formula; case; functional; remark; result
amorphous In-Ga-Zn oxide (In:Ga:Zn = 2:3:1); "O atom (bonded to 1 In and 2 Ga; 2.80 Å from the defect) at an O vacancy holding one H (charge +1; as H on metal; the missing O was bonded to 2 Ga and 1 Zn; nearest metals Ga at 1.7 Å, Zn at 2.2 Å, Ga at 2.2 Å, Zn at 2.8 Å and Ga at 3.2 Å)"; HSE06 on r2SCAN geometries; "such values missed their lab check; a learned potential made the glass; includes a lasting rearrangement of the glass; the sign means little, as η is near 1"; C_Q(¹⁷O) -4.31 MHz
splitting of the silicon model compound Si(SiH₃)F₂-SiH₃ at the Si-Si bond by the OH⁻ anion in water; 4 additional explicit H₂O, etchant at 1 mol L⁻¹, associative reaction path; ωB97M-V/C-PCM//B3LYP-D4; this method missed its lab check; "ΔG(separated reactants → reactant complex) at 25 °C 15.1 kJ/mol; Gibbs energy change at 25 °C on going from the separated reactants to transition state 1 (Si-O formation accompanied by 2 H transfers) 25.4 kJ/mol; ΔG(INT) vs. separated reactants (adduct, 25 °C) -58.6 kJ/mol; ΔG(TS2) vs. separated reactants (Si-Si breaks, H transfer, 25 °C) -16.4 kJ/mol; ΔG_PC relative to isolated reactants (T = 25 °C) -172.0 kJ/mol"